{"formula": "H₄PF", "sg": "P6₃mc", "case": "v_H⁰ (next to 1 P), 36-atom cell", "xc": "DFT (PBE)", "net spin magnetisation per cell [μ_B]": 1, "maximum atom-resolved spin moment [μ_B]": 0.363}
{"formula": "scheelite SrWO₄", "case": "v_Sr⁰, 24-atom cell", "xc": "DFT (PBE)", "net spin magnetisation per cell [μ_B]": 2, "maximum atom-resolved spin moment [μ_B]": 0.157}
{"formula": "CdZn₂Se₃", "sg": "P3m1", "case": "Bi_Se (next to 4 Zn), 1 in 12", "xc": "DFT (PBE)", "remark": "doubtful: the moment doesn't fit the electron count, so bands are partly filled on this k-mesh", "net spin magnetisation per cell [μ_B]": 0.556, "maximum atom-resolved spin moment [μ_B]": 0.109}
{"formula": "GeSi₂N₄", "sg": "Cc", "case": "Sb_Ge, 1 in 4", "xc": "DFT (PBE)", "net spin magnetisation per cell [μ_B]": 0.926, "maximum atom-resolved spin moment [μ_B]": 0.164}
{"formula": "HfVO4", "sg": "Pmn21", "case": "W substituting for V, 1 in 4", "xc": "DFT (PBE)", "net spin magnetisation per cell [μ_B]": 5, "maximum atom-resolved spin moment [μ_B]": 1.272}
{"formula": "ordered AlSe₀.₅S₀.₅", "case": "v_Al⁰ (next to 1 Al and 3 S) in a sheet, 36-atom cell", "xc": "revPBE+D3(BJ)", "net spin magnetisation per cell [μ_B]": 1, "maximum atom-resolved spin moment [μ_B]": 0.096}
{"formula": "ordered In₀.₇₅Ga₀.₂₅Se₀.₇₅S₀.₂₅", "sg": "P3m1", "case": "In_Se⁰ (site 3 of 3), 32-atom cell", "xc": "r2SCAN+D3(BJ)-ATM", "net spin magnetisation per cell [μ_B]": 1, "maximum atom-resolved spin moment [μ_B]": 0.138}
{"formula": "tetragonal AgInSe₂", "case": "Pb_In, 1 in 8", "xc": "DFT (PBE)", "remark": "doubtful", "net spin magnetisation per cell [μ_B]": 0.500, "maximum atom-resolved spin moment [μ_B]": 0.057}